At the r²SCAN level, a neutral Ta-on-Nb antisite in TaNbWC3 in I4mm (30-atom cell, from the pure elements) (remark: doubtful: it includes the strain energy of another functional's geometry) shows a formation energy of -0.08 eV. According to PW91, Au substituting for Pt in orthorhombic PtSi in Pnma (1 in 16) has an electronic DOS in a window of about ±0.4 eV centered on the Fermi energy of 0.255 states/eV per atom. According to revPBE, a neutral silicon-on-germanium antisite (SiGe) in ordered Si0.5Ge0.5 in Pmma, no. 51 (in the germanium-rich limit, using a cell of 32 atoms) (remark: doubtful: it includes the strain energy of another functional's geometry) has a formation energy of -0.09 eV. According to GGA-PBE, rock-salt CaSe has a lattice parameter a of 5.963 Å, a mass density of 3.729 g/cm3, an average nearest-neighbor distance of 2.982 Å and a shortest interatomic contact of 2.982 Å. Experimentally, CaSe (Fm-3m) has a = 5.91 Å (rocksalt) and a density of 3.82 g/cm³.